DFT results

## KZnScSeS2 [Cmc2_1, no. 36]
DFT-r2SCAN results
shear modulus: 22 GPa
Young's modulus: 55 GPa

## In4Bi3Te [P4mm]
r2SCAN+rVV10 results
formation energy: -0.10 eV/atom

## Cd2Sn2TeI6 [P-3m1], interstitial H
r2SCAN+rVV10, against HSE06's band edges results
defect's donor level, below the conduction-band bottom: 1.20 eV
defect's acceptor level, above the valence-band top: 0.19 eV
defect's deepest level, from the nearer band edge: 0.19 eV
formation energy of interstitial H⁺ at the valence-band top: 1.72 eV

## Hg3Cd4O6(OH)Cl [C2/m, no. 12]
r2SCAN+rVV10 results
net magnetic moment: 0.00 μB/atom

## (011) Ra(NO3)2 surface [Pnma, no. 62]
r2SCAN+rVV10 results
surface energy: 0.32 J/m2

## RbHf4N5 [R-3m, no. 166]
r2SCAN+rVV10 results
bulk modulus: 183 GPa

## Pt10Au3Zn3 [C2/m, no. 12]
DFT-r2SCAN results
formation energy: -0.25 eV/atom

## SnS [P2_13, no. 198]
DFT-r2SCAN results
net magnetic moment: 0.00 μB/atom

## KPb4V3O12 [P-3, no. 147]
DFT-HSE06 results
calculated band gap: 3.90 eV

## (01-18) Y2ThO4ClF surface [P-3m1, no. 164]
DFT-r2SCAN results
surface energy: 0.54 J/m2

## (131) LaReBeB3 surface [Cmmm, no. 65]
DFT-r2SCAN results
work function: 3.50 eV

## NaRuO3 [R-3, no. 148]
DFT-r2SCAN results
density: 4.66 g/cm³
energy above competing phases: -23 meV/atom
cohesive energy: 4.59 eV/atom

## ZnMnN2 [P1]
DFT-r2SCAN results
largest atomic moment: 3.04 μB
magnetisation: 0.00 T
size of the spin polarisation at Fermi level: 0.00 %
lead of parallel spins over the best other order: -17 meV per magnetic atom

## Ca3V2H4Si2O8 [I4_1/acd, no. 142]
DFT-r2SCAN results
density: 3.12 g/cm³
energy above competing phases: 64 meV/atom
cohesive energy: 5.31 eV/atom

## Zr2TaWC4 [P6_3/mmc, no. 194]
DFT-r2SCAN results
density: 10.57 g/cm³
energy above competing phases: 33 meV/atom
cohesive energy: 7.94 eV/atom
states at Fermi level: 0.24 per eV per atom

## Ba2MgTeO6 [R-3m]
DFT-r2SCAN results
formation energy: -2.50 eV/atom